DFT results

Compound; Symmetry; Method; Free-carrier plasma frequency [eV]; RMS Fermi velocity [×10⁵ m/s]; Resistivity–mean free path product (ρλ) [×10⁻¹⁶ Ω m²]; min. plasma freq. [eV]; Maximum Drude plasma frequency [eV]; Product of bulk resistivity and mean free path (ρ0λ) along the optimal axis [×10⁻¹⁶ Ω m²]
rhombohedral Sc₂PTe₂; R3̄m; r²SCAN+rVV10; 3.18; 4.58; 23.6; 1.65; 3.71; 17.4
monoclinic Sn₄Pd₃Rh; Pm; r²SCAN; 4.37; 7.39; 19.9; 3.46; 5.00; 16.4
La6Sb3P2Te; C2/m; r²SCAN+rVV10; 2.58; 5.98; 45.1; 2.28; 2.79; 39.1
rhombohedral PdNi₃Co₂; R3̄m; r²SCAN; 6.24; 4.30; 7.10; 5.11; 6.74; 5.63